We ran HSE06 on a N antisite on the Ga site in hexagonal GaN (charge +3, spin 1/2, about Cs symmetry, nucleus: Ga with 4 N at 1.92 to 1.95 Å, 1.92 Å from the atom with the most spin, mean of 2 alike) (remark: the isotropic part lacks core polarization) and found that its A_iso(⁶⁹Ga) is -110 MHz and its Ga-69 dipolar hyperfine constant A_dip (A∥ = A_iso + 2A_dip) is -1.01 MHz.